Computed values

Formula, Symmetry, Case, Functional, Result
Ge8S4Te3Se, Cm, -, LDA, volume 22.4 Å³ per atom
ordered Sb2S0.5Te2.5, P1, "Cl(Te) center (site 3 of 5), 1 of 15 replaced", LDA, substitution energy -0.63 eV